| Crystal | Symmetry | Functional | Result |
|---|---|---|---|
| Pt3Se2 | R32 | r²SCAN | Im ε_inter at ħω = 3 eV 9.9; Im ε_inter at ħω = 5 eV 6.8 |
| Sr3Mg2In3 | Immm | r²SCAN | Im ε_inter at ħω = 0.5 eV 49; Im ε_inter at ħω = 0.75 eV 63; Im ε_inter at ħω = 1 eV 35; Im ε_inter at ħω = 1.25 eV 24; Im ε_inter at ħω = 1.5 eV 24; Im ε_inter at ħω = 2 eV 17 |
| Mg3Al13 | Amm2 | r²SCAN | Im ε_inter at ħω = 3 eV 7.0; Im ε_inter at ħω = 5 eV 1.3 |
| NbPSe | Immm | r²SCAN | Im ε_inter at ħω = 3 eV 20; Im ε_inter at ħω = 5 eV 15 |